Computed values

α-cristobalite SiO2(101) with 4.9 single silanols per nm², band of the Hf-N stretch of N bonded to two C and Hf (mixed with the rock of CH3 bonded to N; one mode per cell) at the reacting site before the step O-Hf(C5H5)(NMe2)2* → O-HfH(C5H5)(NMe2)* + MeN=CH2 (earlier: HfCp(NMe2)3 binds at O-H and loses NMe2 as HNMe2), 1.6 nm² cell by rev-vdW-DF2 → average interatomic distance in the bonds that stretch 2.021 Å
beta-trisilicon tetranitride in P63/m, N_{i} defect, charge -3, C3h symmetry, atom: the defect's N, with 3 Si as neighbours by r2SCAN → on-site force constant along the stiffest axis (all other atoms fixed) 41.2 eV/Å², on-site force constant along the intermediate principal axis (all other atoms fixed) 41.2 eV/Å², minimum principal value of the onsite force-constant tensor Φ_ii (all other atoms clamped) 9.33 eV/Å²
Rh in Fm-3m, randomly placed Al atoms on Rh sites, 5.8 per 100 lattice sites, atoms at rest, averaged over directions by r²SCAN + Kubo-Greenwood on PBEsol geometries (remark: not checked against measurements) → residual resistivity ρ_0 19.7 μΩ-cm, specific residual resistivity of the defects ρ_0/c 3.4 μΩ cm per % of sites
clean (111) facet of Pt, reaction Hf(NMe2)4 → C8H23HfN4* + H* (by C-H scission; Hf(NMe2)4 = tetrakis(dimethylamido)hafnium) at a full inhibitor layer of 3-hexyne (bound by hexyne → C6H9* + ½ H2; 3.0 per nm²), less one molecule per cell,, A = 1.67 nm², P = 10 Pa by transition-state theory on r²SCAN+rVV10 (remark: not checked against measurements; with estimated vibrations) → activation energy for reaction out of the adsorbed state from the Arrhenius equation at 250 °C 0.38 eV, log10 of the pre-exponential factor for the reaction from the adsorbed state in s⁻¹ at 250 °C 9.2, log10 of the first-order rate constant for reaction of the adsorbed species, in s⁻¹, at 250 °C 5.6, lg(k_rev/s⁻¹), T = 250 °C 6.6, base-10 logarithm of the reactive sticking coefficient, 250 °C -3.6
InGaZnO4 in the amorphous phase, O atom (bonded to 2 In, 1 Ga and 1 Zn; 3.54 Å from the defect) at an O vacancy (charge +2; the missing O was bonded to 2 In and 1 Ga; nearest metals Ga at 2.4 Å, In at 2.5 Å, In at 2.5 Å, Ga at 3.0 Å and Zn at 3.1 Å) by r2SCAN (remark: such values missed their lab check; a learned potential made the glass) → ¹⁷O quadrupolar coupling constant C_Q 3.60 MHz, asymmetry parameter of the nuclear quadrupole interaction 0.59
dissociative electron attachment to gas-phase NCl3 yielding Cl⁻ and NCl2 by PBE0-D3(BJ)//ωB97X-D3(BJ) (remark: not checked against measurements) → thermochemical threshold at 0 K -2.16 eV
polar orthorhombic (Pca21) HfO2 with Si on 3.12% of the cation sites, fully relaxed Hf31SiO64 supercell, one special quasi-random structure by r²SCAN+rVV10 → mean Z* of Si 4.36 e, mean Z* of Hf 5.19 e, mean Z* of O -2.58 e
ligand-loss step on N/Ti-terminated TiN(100) (Ti(N(CH3)2)(NH2)* → Ti(NH2)* + N(CH3)2*) by r²SCAN+rVV10//rev-vdW-DF2 (remark: the same calculation in rev-vdW-DF2 missed its lab check) → forward activation barrier from the adsorbed reactant 2.14 eV
uncovered (111) face of copper, Mg atom (in C5H5Mg; bonded to 5 C, and to 3 Cu of the surface) of reacted MgCp2 (split into C5H5Mg (on Cu) and C5H5 (on Cu)), adsorbed at a surface density of 1.14 × 10¹⁴ per cm² by r²SCAN ΔSCF on r²SCAN+rVV10 geometries (remark: its lab check passed, but had no case like this; its calibration, in a metal, may not carry over; other products may be lower) → Mg 2p3/2 core-level binding energy relative to E_F (calibrated against one experimental peak) 49.93 eV
YAg in Pm-3m, relaxed using the r2SCAN functional by HSE06 → product of bulk resistivity and electron mean free path, ρ₀λ, for constant mean free path 12.5 ×10⁻¹⁶ Ω m²
Si0.5Ge0.5(100)-2×1 surface with one hydrogen atom bonded to each end of every dimer, reaction Si-H* + SiH3Me → Si-SiH2Me* + H2 (SiH3Me = methylsilane), surface cell area 1.22 nm² by r²SCAN+rVV10 (remark: not checked against measurements; one random arrangement of the alloy; other bonds change too) → E(adsorbed products) − E(separated reactants) -0.24 eV, ΔE, separated reactants → separated products -0.20 eV, by-product desorption energy 0.04 eV
dissociation of adsorbed cyclo[C(C(C)(CH2))CH(O)CHC(C)CHCH] into cyclo[C(C(C)(CH2))CH(O)CC(C)CHCH]* and H* on Ru(0001) by RPBE//rev-vdW-DF2 (remark: not checked against measurements) → reaction energy relative to isolated adsorbed species, without coadsorbate interactions 0.92 eV
Li5Ni3N3 in P-62m, (10-11)-oriented single crystal, current in the (10-11) plane at 90° to [-12-10], completely diffuse boundary scattering at the surfaces by r²SCAN + a Boltzmann size-effect model (remark: not checked against measurements; its bulk resistivity comes from a calculation that missed its lab check) → electrical resistivity as a 5 nm thin film at 295 K 478 μΩ-cm, electrical resistivity as a 10 nm thin film at 295 K 252 μΩ-cm, electrical resistivity as a 20 nm thin film at 295 K 140 μΩ-cm
β-gallia in C2/m, N_{i} defect, μ_tot(q = 0) = 1 μB, μ_tot(q = -1) = 0 μB, q = -1 in a metastable atomic configuration by r²SCAN + one-dimensional multiphonon theory with HSE06 coupling (remark: a lower electronic state was found; the host also self-traps holes; other routes probably dominate; such values missed their lab check badly, and real capture can be far faster) → hole capture cross section by direct multiphonon emission at 300 K for the defect in charge state -1 1.7e-19 cm²
the aqueous conversion of [Fe(C3H4N2)(OH)(H2O)4]⁺ (octahedral, quintet, ligand bound by 1 ring N, protonated at ring N) to [Fe(C3H4N2)(OH)(H2O)3]⁺ (trigonal bipyramidal, quintet, ligand bound by 1 ring N, protonated at ring N), balanced by liquid water; ligand, in any protonation state: pyrazole by PBE0-D3(BJ)/SMD//B3LYP-D4 with no outer waters (remark: not checked against measurements) → ΔG° at 25 °C 1.1 kJ mol⁻¹
OH⁻-induced Si–Si cleavage of SiH2(OH)-Si(OH)3 in water (cluster model for Si), associative attack at 1 molar etchant, with 3 more water molecules included explicitly by r²SCAN-D4/SMD//B3LYP-D4 (remark: this method missed its lab check) → overall free-energy barrier ΔG‡ (25 °C, largest climb from the reactants or any earlier minimum) 69.4 kJ mol⁻¹, log10 k (Eyring, per bond, k in s⁻¹, 25 °C, 1 M etchant) 0.6